Computed values

PBEsol+DMFT run on RuGaCl6 in #148, (0001)-plane biaxial strain: -3% finished: largest lasting moment of a d shell in the paramagnet = 0.888 μB, largest instantaneous moment of a d shell = 1.459 μB
PBEsol+DMFT run on ordered MgMnS1.5Te0.5 in #160, same cell size and shape as Mg2Hg2S3Te finished: largest lasting moment of a d shell in the paramagnet = 4.833 μB, largest instantaneous moment of a d shell = 4.850 μB
PBEsol+DMFT run on Sb4MnSe8 in #166, (0001)-plane biaxial strain: +1.6% finished: largest lasting moment of a d shell in the paramagnet = 4.093 μB, largest instantaneous moment of a d shell = 4.179 μB
PBEsol+DMFT run on VNi in #129 finished: largest lasting moment of a d shell in the paramagnet = 0.242 μB, largest instantaneous moment of a d shell = 1.907 μB, mass enhancement of the quasiparticles = 1.337